First-principles data

At the PBE+U level, EuOs4Pb12 (Im-3, #204) shows a volume per atom of 29.0 Å^3/atom.

According to DFT (r2SCAN), Cs2Ni2As2O7 (Imm2, #44) has a maximum site-projected spin moment of 1.860 μ_B.

At the DFT (PBEsol) level, ordered TiGe0.5Si1.5 (P2/c, #13) (+2% biaxial strain in the (001) plane) shows a volume per atom of 14.7 Å^3/atom.

At the PET-OMAD-S (machine-learned potential) level, In2GaSb3 (P3m1, #156) shows a Voigt–Reuss–Hill shear modulus of 21.95 GPa, an E_Hill of 56.33 GPa, a C11 of 75.53 GPa, a C12 of 27.82 GPa, a C13 of 24.88 GPa and a C33 of 83.83 GPa.